Calculated properties

Compound	Symmetry	System	Theory	Remark	Result
CF₂O_ads on iridium (100)	-	-	rev-vdW-DF2	-	d(O_ads–Ir_surf), shortest 2.02 Å; d(C_ads–Ir_surf), shortest 2.11 Å; adsorbate O–C bond length 1.34 Å; adsorbate C–F bond length 1.38 Å
bond scission in adsorbed SiBrCH₃ yielding SiCH₃* + Br* on the Si/Ti-terminated (131) plane of the C54 polymorph of TiSi₂ (Miller indices for a < b < c)	-	-	RPBE//rev-vdW-DF2	-	activation energy from the adsorbed reactant 0.05 eV
gas-phase protolysis Rh(hfac)(CO)2 + CH3CH(CH3)OH → Rh(CH3CH(CH3)O)(CO)2 + Hhfac	-	Hhfac: hexafluoroacetylacetone (enol), hfac: hexafluoroacetylacetonate	PW6B95-D3(BJ)//ωB97X-D3(BJ)	the same calculation in ωB97M-V missed its lab check on transition metals' reaction enthalpies	ΔrH(298 K) 130.5 kJ mol⁻¹
amorphous In-Ga-O with In:Ga = 1:1	-	O atom (bonded to 2 In and 1 Ga; 3.47 Å from the defect) at an O vacancy holding one H (charge -1; as H on metal; the missing O was bonded to 1 In and 2 Ga; nearest metals Ga at 1.7 Å, In at 2.0 Å, Ga at 3.0 Å, Ga at 3.5 Å and Ga at 3.5 Å)	r2SCAN meta-GGA	not checked against measurements; a learned potential made the glass; it may ionize in a larger cell; metals trap two of the electrons, and in HSE06 such forms are almost never as stable as charge +1; includes a lasting rearrangement of the glass; without the cell's charged background, about 0.2 eV higher per unit of positive charge; with the core hole its sign may differ	initial-state O 1s binding energy relative to the average for oxygen in the defect-free film 0.64 eV; O 1s binding energy shift in the initial-state approximation, relative to the same atom without the defect 0.11 eV
monoclinic (P21/c) HfO2 with Sc on 9.38% of the cation sites and V on 9.38% of the cation sites	-	stress-free, one quasi-random Hf26Sc3V3O64 cell	r2SCAN meta-GGA	not checked against measurements	relative energy with respect to the ferroelectric Pca2_1 phase -46.9 meV per formula unit
amorphous In-Zn-O with In:Zn = 1:1	-	O atom (of a hydroxyl; neighbours Zn at 2.03 Å (which has 4 O), In at 2.22 Å (6 O), In at 2.41 Å (5 O); H at 0.980 Å; 0.98 Å from the defect) at interstitial H (charge +1; as a hydroxyl; nearest metals In at 2.4 Å, Zn at 2.4 Å, In at 2.7 Å, Zn at 2.7 Å and In at 2.7 Å)	r²SCAN with a full core hole	such values missed their lab check; a learned potential made the glass	chemical shift of the O K absorption edge onset vs. the same atom with the defect absent 2.04 eV; O K-edge XAS centroid shift vs. the same atom in the defect-free structure 0.83 eV
IrSi	#62	vacancy-assisted Ga migration, Si-site species + V_Si pair, cell setting b < a < c, chemical-potential range cut off by elemental precipitation or spontaneous vacancies, stability against other compounds not imposed	optB86b-vdW on r²SCAN geometries	the same calculation in r2SCAN missed its lab check; diffusion in real samples may be far faster	diffusion activation energy at the equilibrium vacancy concentration under Ir-rich conditions 3.18 eV; diffusion activation energy at the equilibrium vacancy concentration under Si-rich conditions 4.48 eV
Ru(0001)-(2×2) with 0.25 ML of O in hcp sites	-	C atom (bonded to 2 H, C and Zn; C-C 1.53 Å, C-Zn 1.97 Å) of intact adsorbed ZnEt2, at a coverage of 0.57/nm²	RPBE ΔSCF on r²SCAN+rVV10 geometries	its lab check passed, but had no case like this; at best metastable, as a reacted form is lower	C 1s core-level binding energy relative to EF (calibrated against one experimental peak) 283.10 eV